{"formula": "InScGa2O6", "sg": "R3, No. 146", "xc": "DFT (PBEsol)", "density [g/cm³]": 6.029, "mean distance to the nearest neighbour [Å]": 1.976, "lattice constant a [Å]": 5.186, "lattice constant c [Å]": 14.02, "mean distance from Ga to its 6 nearest neighbours [Å]": 2.011, "mean distance from Sc to its 6 nearest neighbours [Å]": 2.118}